First-principles data

ZnLi₂Ba₃ (#123) / r2SCAN+D4 / calculated band gap: 0.0 eV
MnLaSi₃ (#42) / PBEsol+DMFT / largest lasting moment of a d shell in the paramagnet: 0.519 μB / largest instantaneous moment of a d shell: 1.993 μB / mass enhancement of the quasiparticles: 1.386
Ga2AlP2Sb (I-4m2), at 1.5 GPa / TM (remark: doubtful: the cell isn't fully relaxed) / volume: 22 Å³/atom
GaInIr₂ (#123) / DFT (LDA) (remark: doubtful: it includes the strain energy of another functional's geometry) / formation energy: -0.3 eV/atom
Al₂SrTe₄ (#97), ε_biax = -2.25% in the (001) plane, all other strains zero / DFT-PBEsol / lowest optical phonon at the zone centre (negative if imaginary): 36.72 cm⁻¹ / mean electronic relative permittivity: 8.541 / long-wavelength refractive index (mean over directions): 2.923
InCuBa₂ (#225) / DFT-PBEsol / density of states within about 0.2 eV of the Fermi level: 0.857 states/eV per atom / mean Fermi velocity: 4.110 10⁵ m/s / shear modulus (Hill average): 10.81 GPa / Young's modulus (Hill average): 28.59 GPa / elastic constant C11: 34.88 GPa / elastic constant C12: 22.88 GPa
PbCuLa (#186), using the LaAgPb cell parameters / DFT-PBEsol / calculated band gap: 0.0 eV
IrKCs₂H₆ (#225) / vdW-DF2 (remark: without LO-TO splitting) / highest zone-center phonon frequency: 1836 cm-1
Ni₃Sb (#221) / OFR2 / density of states within about 0.2 eV of the Fermi level: 0.893 states/eV per atom / mean Fermi velocity: 2.726 10⁵ m/s
TiSi₄C₅ (#119) / DFT-PBEsol (remark: doubtful) / mean electronic relative permittivity: 9.241 / mean lattice thermal conductivity at 300 K: 108.9 W/(m K) / lattice thermal conductivity across the c axis at 300 K: 140.4 W/(m K) / mean lattice thermal conductivity at 300 K with a single isotope of each element: 121.2 W/(m K) / long-wavelength refractive index (mean over directions): 3.040
Zn₂Si₂PAs₃ (#5), (001)-plane biaxial strain: +3% / GW (G0W0@r2SCAN) / calculated smallest direct gap: 1.745 eV
Sc₂SrBaTe₆ (#8) / DFT-PBEsol / volume: 36 Å³/atom